We ran r2SCAN with HSE06 band edges on V_{O} in Pb5Ti5O14 (space group #1) (at (0.8, 0.89, 0.59), Wyckoff 1a) (remark: further charges may be stable) and found that its (+2/+4) charge transition level above the VBM is 0.40 eV, its (+2/+4) charge transition level below the CBM is 0.98 eV, its (0/+2) charge transition level above the VBM is 0.56 eV and its (0/+2) charge transition level below the CBM is 0.82 eV. We ran r2SCAN with HSE06 band edges on F on O's site in petedunnite (CaZnSi2O6) (space group C2/c) (site 8f at 0.14 0.25 0.68) and found that its (-1/+1) charge transition level above the VBM is 5.12 eV and its (-1/+1) charge transition level below the CBM is 1.05 eV. We ran r2SCAN with HSE06 band edges on La vacancy in SrLa2S2F4 (space group I4/mmm) and found that its (+1/+3) charge transition level above the VBM is 0.54 eV, its (+1/+3) charge transition level below the CBM is 2.21 eV, its (-1/+1) charge transition level above the VBM is 1.21 eV, its (-1/+1) charge transition level below the CBM is 1.54 eV, its (-3/-1) charge transition level above the VBM is 1.44 eV and its (-3/-1) charge transition level below the CBM is 1.31 eV. When Al_{Mg} in MgHgSi2P4 (space group #82) is calculated with r2SCAN with HSE06 band edges, the (0/+1) charge transition level above the VBM is 2.17 eV and the (0/+1) charge transition level below the CBM is 0.03 eV. When V_{O} in Hg2P2O7·2H2O (space group #2) (Wyckoff 2i, at 0.12 0.17 0.56 in direct coordinates) is calculated with r2SCAN with HSE06 band edges (remark: further charges may be stable), the (0/+2) charge transition level above the VBM is 2.55 eV and the (0/+2) charge transition level below the CBM is 1.22 eV. We ran r2SCAN with HSE06 band edges on S on N's site in SrMgP3O2N5 (space group P21/c) (site 4e at 0.01 0.7 0.8) and found that its (-1/+1) charge transition level above the VBM is 3.86 eV and its (-1/+1) charge transition level below the CBM is 1.75 eV. When V_{O} in bixbyite In2O3 (space group #206) is calculated with PBE0 (remark: at or just beyond a band edge in HSE06), the (0/+1) charge transition level above the VBM is 3.09 eV and the (0/+1) charge transition level below the CBM is 0.21 eV. When Ba_{Bi} in BaBiBS4 (space group #12) is calculated with r2SCAN with HSE06 band edges, the (-1/+1) charge transition level above the VBM is 0.93 eV and the (-1/+1) charge transition level below the CBM is 1.85 eV. When interstitial S in Mg2Al2S5 (space group P-3m1) is calculated with r2SCAN+rVV10 with HSE06 band edges (remark: further charges may be stable), the (-2/0) charge transition level above the VBM is 1.70 eV and the (-2/0) charge transition level below the CBM is 1.24 eV. We ran DD-RSH-CAM on F_{S} in Sc2S3 (space group #12) (Wyckoff 4i, at 0.26 0 0.76 in direct coordinates) and found that its (0/+1) charge transition level above the VBM is 2.27 eV and its (0/+1) charge transition level below the CBM is 0.01 eV. We ran r2SCAN+rVV10 with HSE06 band edges on N on Te's site in Ag2HgSnTe3S (space group Cm) (site 4b at 0.12 0.24 0.73) and found that its (-1/0) charge transition level above the VBM is 0.03 eV and its (-1/0) charge transition level below the CBM is 0.52 eV. We ran HSE06 on F_{Se} in Cd3Se2S (space group #9) (at (0.38, 0.25, 0.63), Wyckoff 4a) and found that its (0/+1) charge transition level above the VBM is 1.67 eV and its (0/+1) charge transition level below the CBM is 0.02 eV.